Compound, Case, Theory, Result
aqueous-phase [In(CHN4)(H2O)5]2+, "octahedral, singlet, ligand bound by 1 ring N; ligand, in any protonation state: tetrazolate", B3LYP-D4/C-PCM with no outer waters, In–N(ring) bond length 2.168 Å; distance from In to the nearest coordinated water oxygen 2.206 Å; In–H2O bond length (max) 2.234 Å
aqueous-phase [In(C3H4N2)(OH)(H2O)4]2+, "octahedral, singlet, ligand bound by 1 ring N, protonated at ring N; ligand, in any protonation state: pyrazole", B3LYP-D4/C-PCM with no outer waters, In–N(ring) bond length 2.209 Å; length of the In–O(H) bond 2.064 Å; distance from In to the nearest coordinated water oxygen 2.237 Å; In–H2O bond length (max) 2.263 Å